First-principles data

Crystal & Space group & System & Theory & Remark & Result \\
\hline
rhombohedral lanthanum aluminium oxide & R3̄c & carbon incorporated on the lanthanum sublattice (CLa) & HSE06 hybrid DFT & - & nearest-neighbour distance dNN of C (neighbour: O), charge -3 1.60 Å; C off-site displacement, q = -3 1.28 Å \\
the reaction Rh(CH2CHCH2)(CO)2* → Rh(CO)2* + CH2CHCH2* on Rh(100) & - & - & harmonic transition-state theory on rev-vdW-DF2 & this method missed its lab check on barriers; it probably has a faster way to split & 200 °C forward rate constant, log10(k/s⁻¹) 11.5; 300 °C forward rate constant, log10(k/s⁻¹) 11.9; 400 °C forward rate constant, log10(k/s⁻¹) 12.2; log10 of the reverse rate coefficient in s⁻¹ per surface site at 300 °C, for unit coverages of the reacting species 7.8; log10 of the reactive sticking coefficient at 300 °C 0.0 \\
reaction TiF₄(g) + 4 SiH₂Cl₂(g) → TiSi₂(s) + 2 SiF₂(g) + 8 HCl(g) & - & - & r2SCAN+rVV10//rev-vdW-DF2 & this method missed its lab check, putting depositions too far uphill & ΔE_elec of reaction 8.85 eV; free energy of reaction, ΔGr, at 200 °C and a partial pressure of 1 bar for each gas 5.55 eV; free energy of reaction, ΔGr, at 300 °C and a partial pressure of 1 bar for each gas 4.91 eV; free energy of reaction, ΔGr, at 400 °C and a partial pressure of 1 bar for each gas 4.27 eV \\
a-InGaZnO (In:Ga:Zn = 10:1:1) & - & O atom (of a hydroxyl; neighbours Zn at 1.99 Å (which has 5 O), In at 2.25 Å (6 O), In at 2.33 Å (5 O); H at 0.988 Å; 0.99 Å from the defect) at interstitial H (charge +1; as a hydroxyl; nearest metals Zn at 2.5 Å, In at 2.8 Å, In at 2.9 Å, In at 2.9 Å and In at 3.0 Å), smeared by 1 eV, energy axis anchored to the peak position measured for ZnO & r2SCAN with a full core hole & such values missed their lab check; a learned potential made the glass & O K-edge absorption threshold (taken at a cross-section of 0.25 Mb) 533.34 eV; spectral centroid Ec of the oxygen K-edge absorption in the range 528 to 548 eV 539.38 eV; energy of the sole O K-edge XANES peak 538.6 eV \\
gallium monophosphide & - & chlorine incorporated on the phosphorus sublattice (ClP), uncharged defect, chlorine relaxed away from the ideal site & r2SCAN meta-GGA & - & Cl displacement from the ideal lattice site 0.95 Å \\
amorphous SiO₂ surface with 4.1 OH groups per square nanometer & - & reaction (O)2Si(OEt)2* + H2O → (O)2Si(OH)(OEt)* + EtOH (co-reactant's ligand exchange; following O-H* + Si(OEt)4 → O-Si(OEt)3* + EtOH and then O-H* + O-Si(OEt)3* → (O)2Si(OEt)2* + EtOH; the grafted Si is bonded to two O of the surface), computational cell spanning 1.45 nm^2 & r2SCAN+rVV10 & one patch of a glass that a learned potential made & Δμ⊥ per cell after the step vs. the surface before it (positive outward, any gas product removed) -0.36 e Å \\
HfZrO4 & Pc & W on Hf's site, polar orthorhombic phase, Hf and Zr in alternate (001) planes, charge -1, spin 3/2, about C1 symmetry, nucleus: Hf with 7 O at 2.04 to 2.24 Å, 3.42 Å from the atom with the most spin & DD-PBE0 on HSE06 geometries & - & integrated spin magnetization in the atom's Voronoi volume 0.006 electrons \\
an extra Ir atom in amorphous Zr2Al2O7 & - & charge +2, Fermi level at mid-gap, mean over cells' lowest sites & HSE06 on r2SCAN geometries & not checked against measurements; a learned potential made the glass & E_sol (ref. free Ir atom) -3.49 eV \\
reaction of adsorbed HfBr₄ with adsorbed SiI₃ to adsorbed HfBr₃ and adsorbed SiBrI₃ on Si-terminated HfSi(210) (axes b < c < a) & - & - & RPBE//rev-vdW-DF2 & an adsorbate has partly split; close to its periodic image, so may depend on the cell's size; only an estimate, as no saddle converged; a reactant or product has no intact minimum & Ea relative to separately adsorbed reactants 0.97 eV \\
beta-gallium sesquioxide & - & carbon at an interstitial site (Cᵢ), net charge +4 per defect, number density 1 x 10^20/cm^3, scattering by free charge carriers excluded & PBEsol (partly with r2SCAN force constants) + T-matrix and Boltzmann transport & the same calculation in r2SCAN missed its lab check on dopants that give free carriers; the defect's scattering is probably a little low; rough, as a distortion around the defect is nearly unstable & mode-averaged phonon-defect scattering rate at ν = 1.5 THz 110 ns⁻¹; mode-averaged phonon-defect scattering rate at ν = 2 THz 160 ns⁻¹; mode-averaged phonon-defect scattering rate at ν = 3 THz 220 ns⁻¹; mode-averaged phonon-defect scattering rate at ν = 4 THz 190 ns⁻¹; mode-averaged phonon-defect scattering rate at ν = 6 THz 220 ns⁻¹ \\
rhombohedral barium metatitanate & - & tin incorporated on the barium sublattice (SnBa) & G0W0 from r2SCAN + r2SCAN relaxation energies & the host's gap is unsure; not converged with the cell's size; not checked against measurements & transition level (2+/0) above Ev 1.53 eV \\
amorphous In-Zn oxide (In:Zn = 1:5) & - & Zn atom (bonded to 5 O and 1 H; to 4 O without the defect; 2.13 Å from the defect) at an O vacancy with one H 4.0 Å away (charge -1; as H on metal; the missing O was bonded to 4 Zn; the metals nearest to the vacant site are In at 1.9 Å, Zn at 2.0 Å, Zn at 2.0 Å, Zn at 2.0 Å and In at 3.2 Å) & r2SCAN meta-GGA & not checked against measurements; a learned potential made the glass; it may ionize in a larger cell; metals trap two of the electrons, and in HSE06 such forms are almost never as stable as charge +1; without the cell's charged background, about 0.2 eV higher per unit of positive charge; with the core hole its sign may differ & initial-state chemical shift of the Zn 1s binding energy from its mean in the defect-free film -0.10 eV; initial-state contribution to the Zn 1s binding energy shift, referenced to the same atom with no defect present -0.04 eV \\
adsorbate-free TiN(100) & - & ordered monolayer of the phosphonic acid C11H25O4P (R-PO(OH)2 → RPO3H* + ½ H2, R = 11-hydroxyundecyl), 3.74 × 10¹⁴ molecules/cm², 1 per cell & BEEF-vdW on rev-vdW-DF2 geometries & not checked against measurements & per-molecule reaction energy ΔEr (from the uncoated surface and gaseous reactant, ΔEr < 0 favorable) -3.35 eV; work function of the surface without the monolayer 3.15 eV \\
amorphous Ta₂O₅ with a surface OH density of 4.7 nm⁻² & - & Ti atom (in C4H12N2Ti; bonded to 2 N, and to 3 O of the surface) of the adsorbed product of the step O-H* + O-Ti(NMe2)3* → (O)2Ti(NMe2)2* + HNMe2 (earlier: Ti(NMe2)4 binds at O-H and loses NMe2 as HNMe2), areal coverage of 0.79 per square nanometer & r2SCAN ΔSCF on r2SCAN+rVV10 geometries & its lab check passed, but had no case like this; one small patch, and a learned potential made the glass; the surface is metastable, as it has a lower form; its calibration, in a metal, may not carry over; the product may have lower forms; less sure for a transition metal in a compound & Ti 2p3/2 core-level binding energy (CLBE, from the surface's pre-adsorption vacuum level, aligned to one measured peak) 460.95 eV \\
non-crystalline In-Ga oxide of metal composition In:Ga = 1:5 & - & O atom (of a hydroxyl; neighbours Ga at 1.90 Å (which has 4 O), Ga at 2.06 Å (5 O); H at 0.977 Å; 0.98 Å from the defect) at interstitial H (charge +1; as a hydroxyl; nearest metals Ga at 2.4 Å, Ga at 2.6 Å, Ga at 2.9 Å, Ga at 2.9 Å and In at 3.1 Å) & r2SCAN meta-GGA & not checked against measurements; a learned potential made the glass; includes a lasting rearrangement of the glass; without the cell's charged background, about 0.2 eV higher per unit of positive charge; with the core hole its sign may differ & initial-state chemical shift of the O 1s binding energy from its mean in the defect-free film 0.93 eV; initial-state contribution to the O 1s binding energy shift, referenced to the same atom with no defect present 0.96 eV \\
reaction N₂H₄* + I* → NH₂NH* + HI* on Mo(110) precovered with 5.3 I per nm² & - & periodic surface cell of 1.12 square nanometres & harmonic transition-state theory on RPBE//rev-vdW-DF2 & the layer rearranges into a higher form than its reference, and a lower one may exist; the barrier may be too high, as the path starts above the reactants' lowest state & log10(kf/s⁻¹) at 200 °C, per site at unit coverages 1.3; log10(kf/s⁻¹) at 300 °C, per site at unit coverages 3.5; log10(kf/s⁻¹) at 400 °C, per site at unit coverages 5.0 \\
surface step Si₃H₈* → SiH₃SiH₂* + SiH₃* on Si-terminated tetragonal MoSi₂(112) with a preadsorbed Cl coverage of 8.1 nm⁻² & - & periodic surface cell of 1.24 square nanometres & harmonic transition-state theory on rev-vdW-DF2 & this method missed its lab check on clean surfaces' barriers; the surface itself rearranges; the layer has a lower arrangement that the search missed; the layer rearranges into a higher form than its reference, and a lower one may exist; may include a further rebuilding of the surface; DFT didn't follow the whole path & 200 °C forward rate constant, log10(k/s⁻¹) -17.6; 300 °C forward rate constant, log10(k/s⁻¹) -12.5; 400 °C forward rate constant, log10(k/s⁻¹) -8.9 \\
CoSi₂(111) (bare, Si-Co-Si termination) & - & Cl atom (bonded to W, and to Si of the surface; one of 3 alike) of intact adsorbed WCl5, areal coverage of 0.91 per square nanometer & r2SCAN ΔSCF on r2SCAN+rVV10 geometries & not checked against measurements; may be in another magnetic state; at best metastable, as a reacted form is lower & Cl 2p3/2 BE shift (after adding the work function of the surface without adsorbates, reference: Cl attached to H in HCl vapor) -3.50 eV; Cl 2p3/2 BE shift, initial-state part (adsorbate-free surface WF added, reference: Cl bonded to H in gas-phase HCl) 1.17 eV; electronic relaxation part of the work-function-corrected chlorine 2p3/2 XPS shift vs. Cl attached to H in HCl vapour (Φ of the adsorbate-free surface added) -4.67 eV \\
CHCCCO adsorbed on Ir(100) & - & - & r2SCAN+rVV10//rev-vdW-DF2 & the same calculation in rev-vdW-DF2 missed its lab check & formation energy relative to CH₄(g), H₂O(g) and H₂(g) 5.37 eV \\
hydroxylated α-Al₂O₃(11̄02) surface with 4.1 terminal and 4.1 bridging OH groups per nm² & - & band of the O-H stretch of OH bonded to Al (4 modes per cell) at the reacting site before the step O-H* + HfCl4 → O-HfCl3* + HCl, slab model with a cell area of 1.2 nm² & DFT (PBEsol) & not checked against measurements; rough, from few k-points & IR band intensity per simulation cell (sum over both field directions parallel to the surface) 28 km/mol \\
cubic yttrium sesquioxide & - & nitrogen incorporated on the oxygen sublattice neighboring hydrogen at an interstitial site (N_O–Hᵢ), charge +1, spin 1/2, about C1 symmetry, nucleus: N with 1 H at 1.04 Å and 4 Y at 2.40 to 2.60 Å, part of the defect and with the most spin & r2SCAN on HSE06 geometries & this charge is never the stable one; the sign means little, as η is near 1 & ¹⁴N quadrupole coupling constant e²qQ/h 4.42 MHz \\
V_O defect in the interface region of a-Hf₀.₅Zr₀.₅O₂ on a-SiO₂ & - & 1.3 Å into the amorphous Hf0.5Zr0.5O2 from interface 2, total charge +1, reaction: H in the O vacancy → the vacancy + H on a nearby anion & r2SCAN meta-GGA & one path at one site in one model; not checked against measurements & forward barrier height 2.63 eV; activation energy of the reverse reaction 0.31 eV; reaction energy 2.32 eV \\
TS of Mo–O bond cleavage by OH⁻ in water, for the MoO₂(OH)–OMoO₂OH cluster model of MoO₃ & - & 1 further explicit water, etchant at 1 mol/L, hydrolysis; at this point: Mo-O breaks & ωB97M-V/SMD//B3LYP-D4 & - & Mo-O WBO (bond to leaving group) 0.07; IAO charge on the central Mo atom 1.94 e; leaving-oxygen IAO charge -0.78 e \\
clean (101̄0) surface of β-Si₃N₄ & - & surface N atom (bonded to 2 Si, and to Zn of the adsorbate; level with the adsorbate-free surface's top heavy atom; one of 2 alike) beside reacted ZnEt2 (split into C2H5Zn (on N) and C2H5 (on Si)), areal coverage of 0.76 per square nanometer & r2SCAN ΔSCF on r2SCAN+rVV10 geometries & its lab check passed, but had no case like this; other products may be lower & N 1s core-level binding energy (CLBE, from the surface's pre-adsorption vacuum level, aligned to one measured peak) 401.87 eV; N 1s chemical shift referenced to the substrate's own N 1s line -1.64 eV; N 1s initial-state shift vs. the substrate line -1.54 eV; N 1s XPS shift due to final-state effects, measured from the substrate's own peak -0.10 eV \\
Cu(c-CCHCHCHCH)* → Cu* + c-CCHCHCHCH* on Cu(111) & - & - & harmonic transition-state theory on optB88-vdW//rev-vdW-DF2 & the same calculation in rev-vdW-DF2 missed its lab check on barriers & log10 of the reverse rate coefficient in s⁻¹ per surface site at 300 °C, for unit coverages of the reacting species 12.0 \\
otherwise H-covered 3C-SiC(001)-2×1 & - & reaction SiCl4(g) → SiCl3* + Cl* (dissociative adsorption) at the two atoms of one dimer (bare Si and bare Si), 1.52 nm² simulation cell & r2SCAN+rVV10 & this method missed its lab check on barriers & activation barrier relative to the adsorbed state 0.17 eV; relative energy of the transition state (zero = separated reactants) -0.25 eV; reverse reaction barrier 2.62 eV; overall energy barrier (largest rise from any state to a later one) 0.17 eV \\
cubic boron nitride & - & antisite boron on the nitrogen sublattice (BN), +3 charge state, S = 1/2, symmetry close to C1 & r2SCAN on HSE06 geometries & this charge is never the stable one & total spin population on the B atoms 0.73 electrons; total spin population on the N atoms 0.27 electrons \\
bare NiSi(010), in the setting Pnma, whose b is the shortest axis & - & C atom (bonded to 3 H and B, and to Si of the surface) of intact adsorbed BMe3, coverage 0.89 per nm² & r2SCAN ΔSCF on r2SCAN+rVV10 geometries & its lab check passed, but had no case like this; the thin slab distorts; the surface is metastable, as it has a lower form & C 1s core-level binding energy (CLBE, Fermi-level reference, aligned to one measured peak) 284.39 eV \\
hexagonal niobium disilicide & P6₂22 & Bi impurity, element-rich limits at μi = μi(pure element) or where a vacancy formation energy reaches zero, other compounds neglected & optB86b-vdW on r2SCAN geometries & the same calculation in r2SCAN missed its lab check & equilibrium activation energy Q for diffusion via Si vacancies in the Nb-rich limit, measured from its lowest-energy site 2.03 eV; Si-rich equilibrium activation enthalpy of diffusion via V_Si, with its most stable site as the zero of energy 2.83 eV \\
the aqueous oxidation of the Si-H bond of Si(SiH3)2F-H (a cluster model of silicon) by H2O2 with NH3 & - & 3 further explicit waters, etchant at 1 mol/L, its parts already together, multistep oxidation & ωB97M-V/SMD//B3LYP-D4 & this method missed its lab check; probably too high, as this functional overestimates saddles with a long O-O bond & ΔG‡(25 °C, largest rise from reactants or any earlier minimum) 67.6 kJ mol⁻¹; per-bond log10 TST rate (rate in s⁻¹) for 1 M preassociated etchant at T = 25 °C 1.0 \\
an O vacancy with added 2 H near the interface of orthorhombic HfO2(100) on amorphous SiO2 & - & 0.3 Å into the orthorhombic HfO2 from interface 1 & HISS & one site in one model; includes a wider rearrangement of the stack; the passivant doesn't stay bonded at the defect; its depth differs with its charge; not checked against measurements & passivation reaction energy (negative if exothermic) exchanging atoms with H₂ molecules, Fermi level at mid-gap of orthorhombic HfO₂ -0.72 eV \\
amorphous Hf2Si2O5N2 & - & one N2 molecule, at one cell's bottleneck, in a ring of 4 Hf, 2 Si, 1 N and 5 O atoms, centred 1.08 Å from the nearest atom of the undisturbed glass, closest contact N to O 2.35 Å & r2SCAN+rVV10 & not checked against measurements; a learned potential made the glass; bonds of the glass change; for the intact gas, which may also react with the glass; the barrier is only a lower bound for its path & permeation energy barrier ΔE_perm (top of the easiest pathway through the glass, with the free gas as zero) 3.72 eV; migration barrier from the lowest-energy site to the highest saddle point on the most favorable path through the glass 4.29 eV; ΔE_ZPE for the barrier to permeation 0.06 eV \\